DFT results

Formula  Case  Functional  Remark  Shortest Mn-C distance (center to ligand) [Å]  Longest Mn-C distance (center to ligand) [Å]  Mn-P distance [Å]  C-Mn-Cp angle [degrees]  C-Mn-P angle [degrees]  Cp-Mn-P angle [degrees]
gaseous MnCp(CO)(PF3)⁺  quartet, cation of: carbonyl(cyclopentadienyl)(trifluorophosphine)manganese  ωB97X-D3(BJ)  a ground state's spin is unsure  1.967  2.214  2.289  132  99  129